Simulation summary

Crystal; Symmetry; Case; Method; Remark; Result
Al3GaC2O2; Fmm2; -0.8% uniaxial strain along [010]; SCAN+rVV10; -; "strain energy 0.510 meV per atom; tension-positive uniaxial stress -1.888 GPa"
rhombohedral CLa5; R-3m; -; PET-OMAD-S (machine-learned potential); without LO-TO splitting; highest optical phonon frequency at Γ 365 cm-1
rhombohedral Pb5S3Se2; R-3m; ε_[0001] = -1.5%, uniaxial; r2SCAN; -; "a-axis lattice constant 4.304 Å; lattice constant c 51.66 Å; theoretical density 7.757 g cm⁻³; average nearest-neighbor distance ⟨d_NN⟩ 3.015 Å; shortest S–X distance (X in the first shell) 2.992 Å; longest S–neighbour distance in the first coordination sphere 2.996 Å"
CaPbHf2O6; Imm2; +2% biaxial strain in the (100) plane; SevenNet-0 (machine-learned potential); -; atomic volume 13.9 Å3/atom
Mg2ZnO3; Immm; +1.6% uniaxial strain along [001], other dimensions held; PET-OMat-S (machine-learned potential); -; "strain energy 2.202 meV per atom; tension-positive uniaxial stress 4.451 GPa"
monoclinic AsNb4P3; C2; -; HSE06; -; Debye temperature from elastic wave velocities 532.6 K
orthorhombic MgSe3TeZn3; Amm2; -1.5% (001) biaxial strain; r2SCAN; without LO-TO splitting; highest optical phonon frequency at Γ 295 cm-1
triclinic AuClO; P-1; -; rVV10; without LO-TO splitting; highest optical phonon frequency at Γ 578 cm-1
tetragonal Ge2PtSiSr; I4mm; -; PBEsol; -; atomic volume 19.5 Å3/atom
orthorhombic AuH2I4Rb; I222; -; MACE-MPA-0 (machine-learned potential); -; softest optical mode frequency at q = 0 (negative if unstable) -40.73 cm-1
monoclinic CSi6Sn3; Cm; -; r2SCAN; -; ΔH_f 0.24 eV/atom
tetragonal Ga2Ta; P4/mmm; -; sX-LDA; -; calculated bandgap 0.00 eV